Calculated properties

Ga incorporated on the Al sublattice in cubic Al8SbAs7 (F-43m, No. 216) (ordered alloy, 16e Wyckoff site, mixed As3Sb1 coordination shell, average bond length 2.49 Å) was studied in DFT-HSE06, where its only stable charge state equals 0.00 e.

Ce incorporated on the Ti sublattice in rutile titanium(IV) oxide was studied in DD-RSH-CAM (remark: a further charge may be stable; not checked against measurements), where its only stable charge state equals 0.00 e.

Be incorporated on the Cd sublattice in zinc-blende cadmium monosulfide was studied in r2SCAN with HSE06 band edges, where its only stable charge state equals 0.00 e.